Computed values

DFT-r2SCAN gives Al-doped InP (F-43m, 3.1×10²⁰ cm⁻³, 1.56% of In sites substituted) (periodic impurity array (q = 0), undoped r2SCAN+rVV10 latt. params., w/o SOC) (remark: not checked against measurements) a M_rms·V_cell for dopant scattering of electrons (q = 0.93 Å⁻¹, states 0.88 eV from E_c) of 24 eV Å³.
DFT-r2SCAN predicts that I-doped ZnSe (F-43m, 6.9×10²⁰ cm⁻³, 3.12% of Se sites substituted) (periodically repeated neutral dopants, lattice constants fixed at the undoped r2SCAN values, no SOC) (remark: not checked against measurements) has a M_rms·V_cell for dopant scattering of electrons (q = 0.55 Å⁻¹, states 1.38 eV from E_c) of 8 eV Å³.